HSE06 run on Ti5Al11 [P4mm] finished: density of electronic states g(E) within roughly 0.4 eV on either side of the Fermi level = 0.307 states/eV per atom
PBEsol run on Mn3FeNi12 [Cmmm], neutral Mn vacancy (site 1 of 2), 32-atom cell finished: density of electronic states g(E) within roughly 0.4 eV on either side of the Fermi level = 1.130 states/eV per atom, near-E_F spin polarization = -3.22 %, net μ_spin per cell = 34.28 Bohr magnetons, largest on-site spin moment = 3.128 Bohr magnetons
r2SCAN run on YbFe₄Ge₂ [P4₂/mnm] (remark: 4f moments left out) finished: density of electronic states g(E) within roughly 0.4 eV on either side of the Fermi level = 0.708 states/eV per atom, near-E_F spin polarization = -22.92 %, largest on-site spin moment = 2.315 Bohr magnetons
HISS run on ordered Sn₀.₁₂₅Ge₀.₈₇₅ [Pm], neutral V_Sn defect (site 1 of 2), 32-atom cell finished: density of electronic states g(E) within roughly 0.4 eV on either side of the Fermi level = 0.108 states/eV per atom
PBEsol run on SnSTe [C2], neutral Hᵢ defect, 24-atom cell finished: density of electronic states g(E) within roughly 0.4 eV on either side of the Fermi level = 0.325 states/eV per atom
r2SCAN run on PbSiGe₁₆C₂ [Pm] finished: density of electronic states g(E) within roughly 0.4 eV on either side of the Fermi level = 0.137 states/eV per atom
LDA run on Zr₅Ti₃Cd₄Au₄ [Pm] finished: density of electronic states g(E) within roughly 0.4 eV on either side of the Fermi level = 0.761 states/eV per atom
LDA run on Cs₂ZnCl₂F₃ [Cmmm] finished: density of electronic states g(E) within roughly 0.4 eV on either side of the Fermi level = 0.344 states/eV per atom
r2SCAN+SOC run on MgHfZrPd [P4mm], Sc_Hf defect, 1 in 8 finished: density of electronic states g(E) within roughly 0.4 eV on either side of the Fermi level = 0.558 states/eV per atom
LDA run on HfTaAl₄ [F-43m], neutral V_Ta defect, 24-atom cell finished: density of electronic states g(E) within roughly 0.4 eV on either side of the Fermi level = 0.520 states/eV per atom
HSE06 run on Zr₂AuC [P6₃/mmc] finished: density of electronic states g(E) within roughly 0.4 eV on either side of the Fermi level = 0.595 states/eV per atom
PBEsol run on W₂TiVO₈ [Pmm2], neutral v_W defect (site 2 of 2), 24-atom cell finished: density of electronic states g(E) within roughly 0.4 eV on either side of the Fermi level = 0.288 states/eV per atom, near-E_F spin polarization = 20.18 %, net μ_spin per cell = 2.749 Bohr magnetons, largest on-site spin moment = 0.653 Bohr magnetons
r2SCAN run on L12 NbRu₃ [Pm-3m], Al_Ru defect, 1 in 24 finished: density of electronic states g(E) within roughly 0.4 eV on either side of the Fermi level = 1.002 states/eV per atom
AM05 run on SrCa₂Au [P4/mmm] finished: density of electronic states g(E) within roughly 0.4 eV on either side of the Fermi level = 0.827 states/eV per atom
optB86b-vdW run on Mg₂HfPd₉ [P4/mmm], In_Mg defect, 1 in 4 finished: density of electronic states g(E) within roughly 0.4 eV on either side of the Fermi level = 0.755 states/eV per atom
OFR2 run on Sr₂PdCu₃Sn₄ [P-4m2] finished: density of electronic states g(E) within roughly 0.4 eV on either side of the Fermi level = 0.438 states/eV per atom